We ran vdW-DF2 on triclinic Fe$_{4}$Co$_{6}$Pd$_{5}$Pt (P-1) and found that its magnetization M is 1.46 μB/atom. We ran HSE06+D3(BJ) on rhombohedral VMoS$_{2}$Se$_{2}$ (R3m) (-2.4% isotropic strain within the (0001) plane) and found that its magnetization M is 0.17 μB/atom. When tetragonal CaFeSn (P4/nmm) is calculated with PBEsol+SOC, the magnetization M is 0.79 μB/atom. We ran LDA on orthorhombic CoPt$_{2}$Cu$_{2}$Al (Fmm2) (at 3 GPa) and found that its magnetization M is 0.15 μB/atom. When TiCo3Al2 (P4/mmm) is calculated with BLYP, the magnetization M is 0.07 μB/atom. When CuTi (Pm-3m) (on the lattice of CuHf) is calculated with PBEsol, the magnetization M is 0.46 μB/atom. When monoclinic FeCoMn$_{4}$ (P2$_{1}$/m) (in the FeCoNi$_{4}$ lattice) is calculated with PBEsol (remark: doubtful), the magnetization M is 0.06 μB/atom. We ran PBEsol on rhombohedral Nb$_{4}$Mo$_{2}$Co$_{7}$ (R3m) (+2.4% isotropic strain within the (0001) plane) and found that its magnetization M is 0.14 μB/atom. We ran LDA on hexagonal VPd$_{3}$ (P6$_{3}$/mmc) and found that its magnetization M is 0.00 μB/atom. When tetragonal CoNi$_{5}$Ti (I4mm) is calculated with PBEsol, the magnetization M is 0.55 μB/atom. We ran HSE06 on monoclinic MgNi$_{2}$O$_{3}$ (C2/m) (remark: doubtful: two programs disagree under PBEsol) and found that its magnetization M is 0.67 μB/atom. We ran TM on monoclinic FeCSi (C2/m) (FM state) and found that its magnetization M is 0.19 μB/atom.